formula & case & functional & remark & result \\
\hline
Ruddlesden-Popper Sr5Ti4O13 with 1 Ca for Sr in 2 formula units & stress-free, space group P1, the ideal Ruddlesden-Popper cell's axes a ≤ b, single domain at 0 K and fixed strain & r2SCAN+rVV10 with PBEsol's Born charges and ε∞ & this method missed its lab check; functionals disagree over twofold along one direction; the cell is polar, so this may be a frozen ferroelectric's response & average static dielectric constant 248; static ε$_{r}$ (E ∥ a) 403; static dielectric constant along b 290; static permittivity parallel to the c axis 52.1 \\
orthorhombic Pca2_1 Hf$_{0.5}$Zr$_{0.5}$O$_{2}$:Sr (3.12% of cation sites) with compensating vacancies on 1.56% and additional uncompensated vacancies on 1.56% of the O sites & 0 GPa, Zr$_{16}$Hf$_{15}$SrO$_{62}$ quasirandom supercell, single configuration & r2SCAN+rVV10 & not checked against measurements & mean strain-clamped static permittivity, electronic plus ionic 24.1; mean optical dielectric constant 5.03; static k value along the long a-axis at fixed strain 21.7; b-axis static k value at fixed strain 25.4; clamped static relative permittivity along the polar axis c 25.4 \\